DFT results

## reaction Ir(cyclo[CCHCHCHCH])(CO)2* → Ir(CO)2* + cyclo[CCHCHCHCH]* on Si-terminated IrSi(011) (axes b < a < c)
RPBE//rev-vdW-DF2 results
remark: this method puts whole depositions too far uphill
reaction energy E_rxn, non-interacting separate adsorbates: -0.37 eV